Simulation summary

compound, system, method, remark, result
a-GeSe₂, "reaction Ge-Se + H2 → Ge-H + H-Se of one molecule with one Ge-Se bond, pristine site before the molecule arrives: 2.4 Å Ge–Se bond selected for low product energy, Ge coordinated by 4 Se, leaving Se by 2 Ge, angle to the bond 79°", r²SCAN+rVV10, a learned potential made the glass, Bader charge of the attacked Ge 0.99 e; Bader charge of the leaving Se -0.50 e
a-GeS₂, "reaction Ge-S + H2S → Ge-SH + H-S of one molecule with one Ge-S bond, initial structure without the molecule, one site selected for a low TS, d(Ge–S) = 2.15 Å, ∠Ge–S–Ge = 105°, neighbors: 3 S (attacked Ge), 2 Ge (leaving S)", r²SCAN+rVV10, a learned potential made the glass, Bader charge of the attacked Ge 1.31 e; Bader charge of the leaving S -0.62 e